Simulation summary

rev-vdW-DF2//r2SCAN+rVV10 run on clean (110)-oriented GaAs surface, neutral N atom on As's site, surface cell area 1.35 nm² (remark: r2SCAN+rVV10 missed its lab check) finished: segregation energy from the sixth atomic layer to the top atomic layer (negative if favourable) = -0.11 eV, segregation energy from the sixth atomic layer to the second atomic layer (negative if favourable) = -0.27 eV, segregation energy from the sixth atomic layer to the third atomic layer (negative if favourable) = 0.09 eV, segregation energy from the sixth atomic layer to the fourth atomic layer (negative if favourable) = -0.05 eV
optB88-vdW on rev-vdW-DF2 geometries run on pristine (110) face of NiAl, ordered monolayer of the thiol C6H6S (R-SH → RS* + ½ H2, R = phenyl), packing density 4.33 molecules/nm², 2 per supercell (remark: not checked against measurements; noisy by about 0.05 eV) finished: work function of the uncoated surface = 4.88 eV
r2SCAN+rVV10 run on In-doped antipolar orthorhombic Pbca HfO2 with 6.25% In on the cation sites and 1.56% charge-compensating O vacancies on the O sites, Hf30In2O63 SQS supercell, one configuration, matched to the polar phase's (111) plane at -2% biaxial strain, own lowest-energy orientation finished: volume per cation site = 32.29 Å³, mean in-plane stress (positive if tensile) = -8.6 GPa
transition-state theory on PBEsol with r2SCAN+rVV10's prefactor run on lone Mg adatom at a square-microfaceted A step on Ag(111) (remark: the same calculation in r2SCAN+rVV10 missed its lab check on barriers; only a scale, as the barrier is under 3 kT) finished: rate per path of hopping on the terrace (25 °C) = 3.7e+11 s⁻¹, rate per path of hopping on the terrace (100 °C) = 5.2e+11 s⁻¹, rate per path of hopping on the terrace (250 °C) = 7.8e+11 s⁻¹, rate per path of hopping on the terrace (400 °C) = 9.7e+11 s⁻¹